{"compound": "amorphous SiO2 surface with an OH density of 4.1 nm⁻²", "system": "etch step (*O)2SiF(OH) + H2O(g) → (*O)SiF(OH)2 + *OH (H2O breaking the Si-O back bond), at a site where one Si atom starts bonded to F at 1.59, O at 1.59, O at 1.61, O at 1.63 Å, 1.45 nm² cell", "method": "rev-vdW-DF2//r²SCAN+rVV10", "remark": "r2SCAN+rVV10 missed its lab check on barriers; one patch of a glass that a learned potential made; one site of one small amorphous model; the reference surface relaxed to a lower form; the surface is metastable, as it has a lower form", "activation barrier (from the adsorbed state) [eV]": 1.41, "transition-state energy (relative to the separated reactants) [eV]": 0.69, "reverse barrier [eV]": 0.75}